Calculated properties

Task: estimate the GFN1-xTB (tight binding) result for zinc-blende boron monophosphide (+2.4% biaxial strain in the (001) plane, other dimensions held).
Answer: hole effective mass (harmonic mean over directions) 0.222 m₀, ΔE vs. the undeformed cell 16.22 meV/atom and ⟨σ∥⟩ (tension positive) 8.578 GPa